Calculated properties

cubic indium sesquioxide, Al substituting for In (Al_In), indium site of S6 point symmetry, uncharged, [defect] = 1 × 10²⁶ m⁻³ by HSE06 (partly with r2SCAN force constants) + T-matrix and Boltzmann transport (remark: the same calculation in r2SCAN missed its lab check) → lattice thermal conductivity at 300 K with a boundary scattering length of 20 nm 3.62 W/m·K, lattice thermal conductivity at 300 K with a boundary scattering length of 100 nm 5.92 W/m·K, lattice thermal conductivity at 300 K with a boundary scattering length of 1000 nm 9.79 W/m·K
amorphous InGaZnO4 with a low mass density of 5.24 g cm⁻³, Zn atom (neighbours O at 1.86 and 1.97 Å; H at 1.57 Å; nearest metal Ga at 2.99 Å; 1.57 Å from the defect) at an O vacancy holding one H (charge -1; as H on metal; the missing O was bonded to 1 In and 2 Zn; nearest metals In at 1.7 Å, Zn at 1.8 Å, Zn at 1.9 Å, Zn at 2.5 Å and Zn at 3.2 Å) by r2SCAN ΔSCF (remark: not checked against measurements; a learned potential made the glass; metals trap two of the electrons, and in HSE06 such forms are almost never as stable as charge +1; without the cell's charged background, about 0.2 eV higher per unit of positive charge) → E_B(Zn 2p) − ⟨E_B(Zn 2p, defect-free film)⟩ 0.57 eV
amorphous ternary oxide containing indium and gallium in a mole ratio of 1 to 1, Ga atom (bonded to 4 O; 2.63 Å from the defect) at an O vacancy holding one H (charge -1; as H on metal; the missing O was bonded to 3 In; nearest metals In at 1.7 Å, In at 1.9 Å, In at 2.4 Å, Ga at 3.4 Å and In at 3.4 Å) by r²SCAN (remark: such values missed their lab check; a learned potential made the glass; metals trap two of the electrons, and in HSE06 such forms are almost never as stable as charge +1) → C_Q(⁷¹Ga) -16.4 MHz, η_Q 0.56
antipolar orthorhombic (Pbca) HfO2 doped with 3.12 cat.% Ce, 0 GPa, Hf31CeO64 quasirandom supercell, single configuration by LDA (remark: not checked against measurements) → ΔE vs. Pca2_1 -16.9 meV per formula unit